[r²SCAN+rVV10] adsorbate-free Ir(111), surface Ir atom (bonded to H and 9 Ir; level with the adsorbate-free surface's top heavy atom; one of 3 alike) beside the adsorbed product of the step OMe* → H2C=O* + H* (earlier: OMe is adsorbed alone), adsorbed at an areal density of 0.98/nm² (remark: the product may have lower forms): bond length Ir-H = 1.91 Å, shortest bond length Ir-Ir = 2.68 Å, longest bond length Ir-Ir = 2.77 Å